Computed values

SiO₂(101) (α-cristobalite, 4.9 single silanols/nm²), band of the umbrella of CH3 bonded to O (3 modes per cell) at the reacting site after the step O-H* + Si(nPr)(OMe)3 → O-Si(OMe)3* + C3H8, slab model with a cell area of 1.6 nm² by GGA-PBEsol (remark: not checked against measurements; the product may have lower forms; rough, from few k-points) => total in-plane IR intensity per cell (both components added) 3.1 km/mol
β-Si₃N₄(0001) with 6.0 OH/nm² and 6.0 NH/nm², band of the bend of NH bonded to two Si (the higher in wavenumber of 2 such; one mode per cell) at the reacting site before the step O-H* + Hf(NMe2)4 → O-Hf(NMe2)3* + HNMe2, slab model with a cell area of 1.5 nm² by rev-vdW-DF2 (remark: not checked against measurements) => surface-normal component of the infrared intensity per cell 11 km/mol
bare silicon (001) surface with a 2×1 reconstruction, band of the antisymmetric Si-H stretch of SiH2 bonded to Cl and Ge (one mode per cell) at the reacting site after the step SiH3Cl(g) → SiH2Cl* + H* (at neighbouring atoms of two dimers in one row (bare Si and bare Ge)), slab model with a cell area of 2.4 nm² by r2SCAN+rVV10 (remark: not checked against measurements; the product may have lower forms) => surface-normal component of the infrared intensity per cell 0.3 km/mol